When Pd on Ge's site in GeSi3 (P-4m2) (an ordered alloy) is calculated with HSE06 hybrid DFT, the nearest-neighbor Pd-Si distance (charge state +1) is 2.36 angstrom, the off-center distance of the Pd dopant, charge state +1 is 0.06 angstrom, the nearest-neighbor Pd-Si distance (charge state 0) is 2.35 angstrom, the off-center distance of the Pd dopant, charge state 0 is 0.05 angstrom, the nearest-neighbor Pd-Si distance (charge state -1) is 2.33 angstrom and the off-center distance of the Pd dopant, charge state -1 is 0.03 angstrom.